formula, space group, functional, result
K2BaThSe4, P2/m, r2SCAN+rVV10, minimum thorium–selenium bond distance d_min 2.88 angstrom; minimum barium–selenium bond distance d_min 3.21 angstrom; minimum potassium–selenium bond distance d_min 3.25 angstrom
Ti-Cu-In compound Ti₃CuIn, C2/m, r2SCAN, In 5p electron count per atom (filled states) 2.8; normalized first moment of the occupied In 5p projected density of states about E_F -2.67 eV
C9H22ClNO6, P-1, r2SCAN + spin-orbit coupling, r2SCAN band gap with spin-orbit coupling 6.24 eV
tantalum niobium boride (Ta₂Nb₃B₆), Cmmm, r2SCAN, Ta-5d N(E_F) per eV per Ta atom 0.41; Nb-4d N(E_F) per eV per Nb atom 0.48; B-2p N(E_F) per eV per B atom 0.060
potassium plutonium bromide (K₄Pu₂Br₉), P3̄c1, r2SCAN+U, E_hull 4 meV per atom; calculated density 3.84 g/cc
Zr-Ta compound Zr₇Ta, Fm3̄m, r2SCAN, CIELAB lightness L* 79; CIE a* 3; colour coordinate b* 3; chroma (C*_ab) 4
CaNiAl4, Cmcm, r2SCAN, unscreened Drude plasma energy 5.24 eV; lowest of the three principal unscreened plasma energies 3.94 eV; lowest-energy plasmon 14.86 eV; LSPR quality factor −ε′/ε″ (λ = 633 nm) 0.24; solar-weighted absorptance of an optically thick sample 35 %; visible light transmittance of a 10 nm film 21 %
BiAl₂SbO₈, Cmmm, r2SCAN, electron effective mass along a 0.20 mₑ; electron effective mass m_e* along the c direction 0.29 mₑ; electron effective mass along the b axis 0.35 mₑ
Hf₃NiPdAuAl₃, P6̄, r2SCAN, minimum nickel–aluminum bond distance d_min 2.47 angstrom; minimum gold–aluminum bond distance d_min 2.70 angstrom; minimum palladium–aluminum bond distance d_min 2.71 angstrom; minimum hafnium–nickel bond distance d_min 2.75 angstrom
sodium thallium chromium fluoride (Na₂TlCrF₈), Cmmm, r2SCAN+U, modulus of the Cr atomic spin moment with SO coupling 2.37 μB
trippkeite (copper(II) metaarsenite), -, r2SCAN, K/G 2.06; longitudinal sound velocity 3.61 km/s; v_t 1.96 km/s; average elastic wave velocity v_m 2.19 km/s; characteristic Debye temperature Θ 264 K; minimum lattice contribution to the thermal conductivity 0.69 W/(m·K)
Sr-La-Co compound SrLa₈Co₄, I4/m, r2SCAN, product of resistivity and electron mean free path along the least favourable axis 38.5 ×10⁻¹⁶ Ω m²
magnesium cadmium telluride (MgCdTe₂), P3m1, r2SCAN+rVV10, Cd 4d electron count per atom (filled states) 10; DOS-weighted average of E − E_VBM over occupied Cd 4d states -8.33 eV; Te 5s electron count per atom (filled states) 1.9; DOS-weighted average of E − E_VBM over occupied Te 5s states -10.55 eV; Te 5p electron count per atom (filled states) 5.2; DOS-weighted average of E − E_VBM over occupied Te 5p states -1.88 eV
TiCuSiP, P4/nmm, r2SCAN, average interband dielectric loss factor ε″ over the 800–2500 nm band 31
CaPtAuSb2, P21/m, r2SCAN, theoretical E_g 0.00 eV
Rb2CaBe2S4, C2/m, HSE06, theoretical smallest direct gap 3.98 eV; theoretical energy gap including spin-orbit interaction 3.94 eV
Li4CuNBr2, Immm, r2SCAN shifted to the HSE06 gap, long-wavelength refractive index 1.97; optical permittivity ε_opt 3.87; real part of the complex refractive index at 589 nm 2.10; Δn(λ → ∞) 0.302; birefringence Δn at 589 nm 0.517; optical absorption edge at 1 μm⁻¹ (direct transitions only) 2.46 eV
potassium sodium technetium oxide (KNa₃TcO₅), C2/m, r2SCAN, effective mass of holes in the b direction 22 mₑ; hole effective mass at 12 degrees from the crystallographic a direction 25 mₑ
Tl2NiAsF6, P-1, r2SCAN+U, modulus of the Ni atomic spin moment with SO coupling 1.74 μB; modulus of the As atomic spin moment with SO coupling 0.21 μB
V-Ni compound V₁₂Ni, R3̄m, r2SCAN, mean atomic volume 13.5 Å³ per atom
Sr₃CaCl₄F₄, P4mm, r2SCAN, average net Bader charge per Sr atom 1.68 e; average net Bader charge per Ca atom 1.69 e; average net Bader charge per Cl atom -0.82 e; average net Bader charge per F atom -0.86 e
NiPtSb, P21/m, r2SCAN, CIELAB lightness L* 76; CIE a* 2; colour coordinate b* 3; chroma (C*_ab) 3
PuNi3-type GdFe₃, -, r2SCAN, average Bader volume of Gd 17.4 Å³; average Bader volume of Fe 15.5 Å³
Cs5FeO4, P21/c, r2SCAN+U+rVV10, conduction-band effective mass at 18° from the c axis 0.55 mₑ; electron effective mass along the b axis 0.56 mₑ; effective mass of conduction electrons along a direction inclined 18° to the reciprocal lattice vector a* 0.58 mₑ